First-principles data

At the DFT (r2SCAN) level, an Au_Pt center in tetragonal intermetallic RuPtAl2 (space group P4/mmm, tetragonal) (1-in-8 replacement) shows a unit-cell parameter a of 4.179 Å, a lattice parameter c of 3.135 Å, an average distance from the dopant site to its 8 nearest neighbors of 2.653 Å and a relative change in mean atomic volume of 0.625 %.

According to DFT (r2SCAN), a (001)-oriented surface of orthorhombic ZrNiGe (zirconium nickel germanide) (space group Pnma, orthorhombic) (14.6 Å slab) has an electron work function of 3.4 eV.